Calculated properties

G0W0@ωB97X-D3(BJ)//ωB97X-D3(BJ) run on gaseous THF, name: tetrahydrofuran (remark: not checked against measurements) finished: binding energy of occupied level 11 (counted from the highest, with levels of like energy grouped) = 23.8 eV, binding energy of occupied level 12 (counted from the highest, with levels of like energy grouped) = 25.0 eV, binding energy of occupied level 13 (counted from the highest, with levels of like energy grouped) = 31.2 eV
G0W0@ωB97X-D3(BJ)//ωB97X-D3(BJ) run on gaseous SiCl(OSiH3), name: chloro(siloxo)silicon (remark: not checked against measurements) finished: binding energy of occupied level 11 (counted from the highest, with levels of like energy grouped) = 25.1 eV, binding energy of occupied level 12 (counted from the highest, with levels of like energy grouped) = 31.3 eV
G0W0@ωB97X-D3(BJ)//ωB97X-D3(BJ) run on gaseous SiClBrI2, name: bromochlorodiiodosilane (remark: not checked against measurements) finished: binding energy of occupied level 11 (counted from the highest, with levels of like energy grouped) = 21.5 eV, binding energy of occupied level 12 (counted from the highest, with levels of like energy grouped) = 22.2 eV, binding energy of occupied level 13 (counted from the highest, with levels of like energy grouped) = 24.8 eV, binding energy of occupied level 14 (counted from the highest, with levels of like energy grouped) = 26.1 eV